* gas-phase reaction Cu(nacnac)(NMe3) → Cu(nacnac) + NMe3, nacnac: N,N'-dimethyl-2,4-pentanediiminato: PBE0-D3(BJ) Cu-N bond length to the leaving ligand in the reactant 2.047 Å, sum of Wiberg-Mayer bond orders to the leaving ligand 0.21, relaxed stretching force constant of the bond being broken 86 N/m, q_Bader(LG), reactant (LG = leaving group) 0.08 e, electronic dissociation energy with fragments kept at their geometries in the reactant 106 kJ mol⁻¹
* gas-phase reaction Cu(iPr-fmd) → Cu + iPr-fmd, iPr-fmd: N,N'-diisopropylformamidinato: PBE0-D3(BJ) Cu-N bond length to the leaving ligand in the reactant 2.011 Å, sum of Wiberg-Mayer bond orders to the leaving ligand 0.67, q_Bader(LG), reactant (LG = leaving group) -0.58 e, electronic dissociation energy with fragments kept at their geometries in the reactant 264 kJ mol⁻¹
* gas-phase reaction CuCp(py) → CuCp + pyridine, py: pyridine: PBE0-D3(BJ) Cu-N bond length to the leaving ligand in the reactant 1.887 Å, sum of Wiberg-Mayer bond orders to the leaving ligand 0.40, relaxed stretching force constant of the bond being broken 179 N/m, q_Bader(LG), reactant (LG = leaving group) 0.06 e, electronic dissociation energy with fragments kept at their geometries in the reactant 170 kJ mol⁻¹
* gas-phase reaction Cu(hfac)2(NCMe) → Cu(hfac)2 + MeCN, NCMe: acetonitrile, hfac: hexafluoroacetylacetonato: PBE0-D3(BJ) Cu-N bond length to the leaving ligand in the reactant 2.418 Å, sum of Wiberg-Mayer bond orders to the leaving ligand 0.09, relaxed stretching force constant of the bond being broken 17 N/m, q_Bader(LG), reactant (LG = leaving group) 0.04 e, electronic dissociation energy with fragments kept at their geometries in the reactant 52 kJ mol⁻¹
* gas-phase reaction Cu(hfac)2(NH3) → Cu(hfac)2 + NH3, hfac: hexafluoroacetylacetonato: PBE0-D3(BJ) Cu-N bond length to the leaving ligand in the reactant 2.015 Å, sum of Wiberg-Mayer bond orders to the leaving ligand 0.31, relaxed stretching force constant of the bond being broken 116 N/m, q_Bader(LG), reactant (LG = leaving group) 0.18 e, electronic dissociation energy with fragments kept at their geometries in the reactant 142 kJ mol⁻¹
* gas-phase reaction Cu(hfac)2(NH2Me) → Cu(hfac)2 + MeNH2, hfac: hexafluoroacetylacetonato: PBE0-D3(BJ) Cu-N bond length to the leaving ligand in the reactant 2.016 Å, sum of Wiberg-Mayer bond orders to the leaving ligand 0.32, relaxed stretching force constant of the bond being broken 119 N/m, q_Bader(LG), reactant (LG = leaving group) 0.19 e, electronic dissociation energy with fragments kept at their geometries in the reactant 158 kJ mol⁻¹